Compound & Space group & System & Functional & Electron affinity (EA) [eV] \\
\hline
PbSb$_2$Te$_4$ & R$\bar{3}$m & nanosheet, 1 layer & HSE06 & 4.23 \\
zinc-blende AlP & F-43m & (110) surface, 7.7 Å film & HSE06@PBE & 4.16 \\
tetragonal magnesium hydride (1 0 0) surface & - & 20.1 Å film & PBE+D4 & 3.01 \\
tetragonal BiOI & P4/nmm & sheet, 3 layers & PBE+D3 & 4.72 \\
Cd$_2$AsCl (11$\bar{2}$0) surface & R3m & 4.4 Å film & PBE+D3(BJ) & 3.50 \\
LaSO & Cmce & (110) surface, 13.4 Å film & r2SCAN & 1.63 \\
LaTaO4 & I-4m2 & (100) surface, 6.0 Å film & r2SCAN & 3.11 \\
SnSiO$_4$ (0 1 0) surface & Cmmm & 12.9 Å film & HSE06@PBE & 5.35 \\